Simulation summary

At the transition-state theory on HSE06-D3(BJ)//r²SCAN+rVV10 level, the reaction N-H* + HfCl4 → N-HfCl3* + HCl at a full inhibitor layer of benzoic acid (bound by PhCOOH + NH2* → C7H5O2* + NH3; 4.3 per nm²) on amorphous Si$_3$N$_4$ surface with 4.3 NH$_2$ nm⁻² and 4.3 NH nm⁻² (1.16 nm² cell, gas at 10 Pa) (remark: not checked against measurements; from a constrained structure, not a true saddle; its edge-sharing tetrahedra may be unusually reactive; one patch of a glass that a learned potential made; the final products' energy is unknown; the slab has a lower form; with estimated vibrations) shows a log10 of the net rate per site in s⁻¹ at 150 °C, for this reaction in the absence of competing ones of -34.7, a log10 of the net rate per site in s⁻¹ at 250 °C, for this reaction in the absence of competing ones of -28.4 and a log10 of the net rate per site in s⁻¹ at 350 °C, for this reaction in the absence of competing ones of -24.1. According to transition-state theory on rev-vdW-DF2//r²SCAN+rVV10, the reaction Ru(PhEt)(Et-chd) → Ru(PhEt)* + Et-chd (Ru(PhEt)(Et-chd) = (1-ethyl-1,4-cyclohexadiene)(ethylbenzene)ruthenium) on SiOCH model surface of methylated a-SiO$_2$ (2.8 Si-CH$_3$/nm², 1.4 OH/nm²) (1.45 nm² cell, gas at 10 Pa) (remark: this method missed its lab check on sticking probabilities; a lower path may exist; an upper limit; from a constrained structure, not a true saddle; one patch of a glass that a learned potential made; other bonds change too; the final products' energy is unknown; the product isn't quite the equation's; the slab may have a lower form; with estimated vibrations) has a log10 of the net rate per site in s⁻¹ at 150 °C, for this reaction in the absence of competing ones of -16.9, a log10 of the net rate per site in s⁻¹ at 250 °C, for this reaction in the absence of competing ones of -14.2, a log10 of the net rate per site in s⁻¹ at 350 °C, for this reaction in the absence of competing ones of -12.3 and a log10 of the net rate per site in s⁻¹ at 450 °C, for this reaction in the absence of competing ones of -10.9. At the transition-state theory on r²SCAN+rVV10 level, the reaction Ru(tmm)(CO)3 → C7H5O3Ru* + H* (by C-H scission; Ru(tmm)(CO)3 = tricarbonyl(trimethylenemethane)ruthenium) at a full inhibitor layer of butanal (bound by butanal → C4H7O* + ½ H2; 4.0 per nm²) on bare tungsten(110) (1.48 nm² cell, gas at 10 Pa) (remark: not checked against measurements; an unconfirmed saddle; assumes that the H is carried off; the inhibitors move aside, over an unknown barrier; with estimated vibrations) shows a log10 of the net rate per site in s⁻¹ at 150 °C, for this reaction in the absence of competing ones of -20.6, a log10 of the net rate per site in s⁻¹ at 250 °C, for this reaction in the absence of competing ones of -17.3 and a log10 of the net rate per site in s⁻¹ at 350 °C, for this reaction in the absence of competing ones of -15.0. At the transition-state theory on r²SCAN+rVV10 level, the reaction [C2H3O2]* + Ru(dmpd)2 → dmpd* + [C2H3O2]Ru(dmpd)* (Ru(dmpd)2 = bis(2,4-dimethylpentadienyl)ruthenium) at a full inhibitor layer of acetic acid (bound by AcOH → C2H3O2* + ½ H2; 7.6 per nm²) on bare ruthenium(0001) (1.57 nm² cell, gas at 10 Pa) (remark: not checked against measurements; a surface atom is drawn up, over an unknown barrier; from a constrained structure, not a true saddle; its electronic state is in doubt; the final products' energy is unknown; with estimated vibrations) shows a log10 of the net rate per site in s⁻¹ at 150 °C, for this reaction in the absence of competing ones of -94.9, a log10 of the net rate per site in s⁻¹ at 250 °C, for this reaction in the absence of competing ones of -77.3 and a log10 of the net rate per site in s⁻¹ at 350 °C, for this reaction in the absence of competing ones of -65.3. According to transition-state theory on r²SCAN+rVV10, the reaction O-[C3H9Si]* + MoOCl4 → O-MoOCl3* + [C3H9Si]Cl at a full inhibitor layer of (dimethylamino)trimethylsilane (bound by SiMe3(NMe2) + H* → SiC3H9* + C2H7N; 2.7 per nm²), less one molecule per cell, on amorphous Al$_2$O$_3$ with 7.2 OH/nm² (1.11 nm² cell, gas at 10 Pa) (remark: not checked against measurements; one patch of a glass that a learned potential made; the slab has a lower form; with estimated vibrations) has a log10 of the net rate per site in s⁻¹ at 250 °C, for this reaction in the absence of competing ones of -3.1, a log10 of the net rate per site in s⁻¹ at 400 °C, for this reaction in the absence of competing ones of -2.5 and a log10 of the net rate per site in s⁻¹ at 550 °C, for this reaction in the absence of competing ones of -2.2. According to transition-state theory on r²SCAN+rVV10, the reaction Ru(PhEt)(Et-chd) → Ru(PhEt)* + Et-chd (Ru(PhEt)(Et-chd) = (1-ethyl-1,4-cyclohexadiene)(ethylbenzene)ruthenium) on Cu$_2$O(100) with 5.6 bridging OH/nm² (model of native copper oxide) (1.43 nm² cell, gas at 10 Pa) (remark: this method missed its lab check on sticking probabilities; a higher saddle may lie on the way; a lower path may exist; crowded by its periodic images; with estimated vibrations) has a log10 of the net rate per site in s⁻¹ at 150 °C, for this reaction in the absence of competing ones of -18.0, a log10 of the net rate per site in s⁻¹ at 250 °C, for this reaction in the absence of competing ones of -15.1, a log10 of the net rate per site in s⁻¹ at 350 °C, for this reaction in the absence of competing ones of -13.1 and a log10 of the net rate per site in s⁻¹ at 450 °C, for this reaction in the absence of competing ones of -11.6. At the transition-state theory on optB88-vdW//r²SCAN+rVV10 level, the reaction [C5H4N]* + Ru(EtCp)2 → EtCp* + [C5H4N]Ru(EtCp)* (Ru(EtCp)2 = bis(ethylcyclopentadienyl)ruthenium) at a full inhibitor layer of pyridine (bound by pyridine → C5H4N* + ½ H2; 4.6 per nm²), less one molecule per cell, on bare molybdenum(110) (1.54 nm² cell, gas at 10 Pa) (remark: not checked against measurements; from a constrained structure, not a true saddle; the final products' energy is unknown; with estimated vibrations) shows a log10 of the net rate per site in s⁻¹ at 150 °C, for this reaction in the absence of competing ones of -33.5, a log10 of the net rate per site in s⁻¹ at 250 °C, for this reaction in the absence of competing ones of -27.4 and a log10 of the net rate per site in s⁻¹ at 350 °C, for this reaction in the absence of competing ones of -23.2. At the transition-state theory on HSE06-D3(BJ)//r²SCAN+rVV10 level, the reaction Hacac → acac* + H* (by O-H scission; Hacac = acetylacetone (enol)) on amorphous TiO2 with 4.1 OH per nm² (1.46 nm² cell, gas at 10 Pa) (remark: r2SCAN+rVV10 missed its lab check on sticking probabilities; no saddle was found; one patch of a glass that a learned potential made; the product can fall back, so it assumes a further step that takes 1 s) shows a log10 of the net rate per site in s⁻¹ at 150 °C, for this reaction in the absence of competing ones of -0.5, a log10 of the net rate per site in s⁻¹ at 250 °C, for this reaction in the absence of competing ones of -3.2, a log10 of the net rate per site in s⁻¹ at 350 °C, for this reaction in the absence of competing ones of -5.0 and a log10 of the net rate per site in s⁻¹ at 450 °C, for this reaction in the absence of competing ones of -6.3. According to transition-state theory on r²SCAN+rVV10, the reaction [C4H9S]* + Ru(EtCp)2 → EtCp* + [C4H9S]Ru(EtCp) (Ru(EtCp)2 = bis(ethylcyclopentadienyl)ruthenium) at a full inhibitor layer of butanethiol (bound by BuSH + OH* → C4H9S* + H2O; 5.2 per nm²) on amorphous InGaZnO$_4$ with 6.9 OH/nm² (1.16 nm² cell, gas at 10 Pa) (remark: not checked against measurements; from a constrained structure, not a true saddle; one patch of a glass that a learned potential made; the final products' energy is unknown; the slab has a lower form; with estimated vibrations) has a log10 of the net rate per site in s⁻¹ at 150 °C, for this reaction in the absence of competing ones of -35.2, a log10 of the net rate per site in s⁻¹ at 250 °C, for this reaction in the absence of competing ones of -28.8 and a log10 of the net rate per site in s⁻¹ at 350 °C, for this reaction in the absence of competing ones of -24.4. At the transition-state theory on rev-vdW-DF2//r²SCAN+rVV10 level, the reaction Ru(PhEt)(Et-chd) → Ru(PhEt)* + Et-chd* (Ru(PhEt)(Et-chd) = (1-ethyl-1,4-cyclohexadiene)(ethylbenzene)ruthenium) at a full inhibitor layer of 3-hexyne (bound by hexyne → C6H9* + ½ H2; 2.8 per nm²) on bare TiN(100) (1.78 nm² cell, gas at 10 Pa) (remark: not checked against measurements; from a constrained structure, not a true saddle; the final products' energy is unknown; with estimated vibrations) shows a log10 of the net rate per site in s⁻¹ at 150 °C, for this reaction in the absence of competing ones of -43.5, a log10 of the net rate per site in s⁻¹ at 250 °C, for this reaction in the absence of competing ones of -35.5 and a log10 of the net rate per site in s⁻¹ at 350 °C, for this reaction in the absence of competing ones of -30.0. According to transition-state theory on rev-vdW-DF2//r²SCAN+rVV10, the reaction SiMe2(nOct)(NMe2) → SiMe2(nOct)* + NMe2* (SiMe2(nOct)(NMe2) = (dimethylamino)dimethyl(octyl)silane) on bare copper(111) (1.48 nm² cell, gas at 10 Pa) (remark: this method missed its lab check on sticking probabilities; crowded by its periodic images; the product can fall back, so it assumes a further step that takes 1 s; with estimated vibrations) has a log10 of the net rate per site in s⁻¹ at 150 °C, for this reaction in the absence of competing ones of -9.8, a log10 of the net rate per site in s⁻¹ at 250 °C, for this reaction in the absence of competing ones of -10.8, a log10 of the net rate per site in s⁻¹ at 350 °C, for this reaction in the absence of competing ones of -11.9 and a log10 of the net rate per site in s⁻¹ at 450 °C, for this reaction in the absence of competing ones of -12.7. According to transition-state theory on HSE06-D3(BJ)//r²SCAN+rVV10, the reaction O-H* + Hf(NO3)4 → O-Hf(NO3)3* + HNO3 on native oxide of molybdenum, modeled as amorphous MoO$_3$ with 4.1 OH per nm² (1.46 nm² cell, gas at 10 Pa) (remark: r2SCAN+rVV10 missed its lab check on sticking probabilities; a structure isn't fully relaxed; one patch of a glass that a learned potential made) has a log10 of the net rate per site in s⁻¹ at 150 °C, for this reaction in the absence of competing ones of 1.9, a log10 of the net rate per site in s⁻¹ at 250 °C, for this reaction in the absence of competing ones of 1.4, a log10 of the net rate per site in s⁻¹ at 350 °C, for this reaction in the absence of competing ones of 1.0 and a log10 of the net rate per site in s⁻¹ at 450 °C, for this reaction in the absence of competing ones of 0.8. According to transition-state theory on r²SCAN+rVV10, the reaction [C4H9S]* + MoO2Cl2 → Cl* + [C4H9S]MoO2Cl at a full inhibitor layer of butanethiol (bound by BuSH → C4H9S* + H*; 0.8 per nm²) on bare amorphous HfO2 (1.19 nm² cell, gas at 10 Pa) (remark: not checked against measurements; an unconfirmed saddle; in the adsorbed product the ligand only bridges to the surface; one patch of a glass that a learned potential made; with estimated vibrations) has a log10 of the net rate per site in s⁻¹ at 250 °C, for this reaction in the absence of competing ones of -0.7, a log10 of the net rate per site in s⁻¹ at 400 °C, for this reaction in the absence of competing ones of 2.7 and a log10 of the net rate per site in s⁻¹ at 550 °C, for this reaction in the absence of competing ones of 4.0. According to transition-state theory on optB88-vdW//r²SCAN+rVV10, the reaction O-H* + Ru(EtCp)(NC4H4) → O-Ru(EtCp)* + pyrrole (Ru(EtCp)(NC4H4) = (ethylcyclopentadienyl)(pyrrolyl)ruthenium) on amorphous WO$_3$, OH coverage 4.1 nm⁻² (native WOx model) (1.46 nm² cell, gas at 10 Pa) (remark: r2SCAN+rVV10 missed its lab check on sticking probabilities; one patch of a glass that a learned potential made) has a log10 of the net rate per site in s⁻¹ at 150 °C, for this reaction in the absence of competing ones of 4.2, a log10 of the net rate per site in s⁻¹ at 250 °C, for this reaction in the absence of competing ones of 4.2, a log10 of the net rate per site in s⁻¹ at 350 °C, for this reaction in the absence of competing ones of 4.1 and a log10 of the net rate per site in s⁻¹ at 450 °C, for this reaction in the absence of competing ones of 4.1. According to transition-state theory on optB88-vdW//r²SCAN+rVV10, the reaction MoO2Cl2 → MoO2Cl2(Cl)* (in which the surface's Si-Cl bond parts, with what it took from the surface in brackets) on 2×1-reconstructed Si(100) with both atoms of each dimer terminated by one Cl apiece (1.18 nm² cell, gas at 10 Pa) (remark: r2SCAN+rVV10 missed its lab check on sticking probabilities; the product can fall back, so it assumes a further step that takes 1 s) has a log10 of the net rate per site in s⁻¹ at 150 °C, for this reaction in the absence of competing ones of -8.5, a log10 of the net rate per site in s⁻¹ at 250 °C, for this reaction in the absence of competing ones of -9.6, a log10 of the net rate per site in s⁻¹ at 350 °C, for this reaction in the absence of competing ones of -10.3 and a log10 of the net rate per site in s⁻¹ at 450 °C, for this reaction in the absence of competing ones of -10.8. According to transition-state theory on r²SCAN+rVV10, the reaction Ru(tmm)(CO)3 → Ru(tmm)(CO)2* + CO* (Ru(tmm)(CO)3 = tricarbonyl(trimethylenemethane)ruthenium) on bare platinum(111) (1.07 nm² cell, gas at 10 Pa) (remark: this method missed its lab check on sticking probabilities; its electronic state is in doubt; the adsorbed molecule has a nearly broken bond; the product can fall back, so it assumes a further step that takes 1 s) has a log10 of the net rate per site in s⁻¹ at 150 °C, for this reaction in the absence of competing ones of 0.7, a log10 of the net rate per site in s⁻¹ at 250 °C, for this reaction in the absence of competing ones of 0.9, a log10 of the net rate per site in s⁻¹ at 350 °C, for this reaction in the absence of competing ones of 1.1 and a log10 of the net rate per site in s⁻¹ at 450 °C, for this reaction in the absence of competing ones of 1.2. According to transition-state theory on r²SCAN+rVV10, the reaction O-H* + HfCl4 → O-HfCl3* + HCl at a full inhibitor layer of butylphosphonic acid (bound by BuPO3H2 + OH* → PC4H10O3* + H2O; 4.7 per nm²), less one molecule per cell, on amorphous Ta2O5 with 4.7 OH per nm² (1.27 nm² cell, gas at 10 Pa) (remark: not checked against measurements; an unconfirmed saddle; one patch of a glass that a learned potential made; the reference layer relaxed to a lower form; the slab has a lower form; with estimated vibrations) has a log10 of the net rate per site in s⁻¹ at 150 °C, for this reaction in the absence of competing ones of -12.7, a log10 of the net rate per site in s⁻¹ at 250 °C, for this reaction in the absence of competing ones of -7.8 and a log10 of the net rate per site in s⁻¹ at 350 °C, for this reaction in the absence of competing ones of -4.7. According to transition-state theory on rev-vdW-DF2//r²SCAN+rVV10, the reaction O-H* + Hf(NMe2)4 → O-Hf(NMe2)3* + HNMe2 (Hf(NMe2)4 = tetrakis(dimethylamido)hafnium) at a full inhibitor layer of (dimethylamino)trimethylsilane (bound by SiMe3(NMe2) + H* → SiC3H9* + C2H7N; 3.0 per nm²) on hydroxylated monoclinic ZrO$_2$($\bar{1}$11) with 4.5 bridging OH nm⁻² (1.33 nm² cell, gas at 10 Pa) (remark: not checked against measurements; from a constrained structure, not a true saddle; the final products' energy is unknown; with estimated vibrations) has a log10 of the net rate per site in s⁻¹ at 150 °C, for this reaction in the absence of competing ones of -50.3, a log10 of the net rate per site in s⁻¹ at 250 °C, for this reaction in the absence of competing ones of -42.2 and a log10 of the net rate per site in s⁻¹ at 350 °C, for this reaction in the absence of competing ones of -36.7.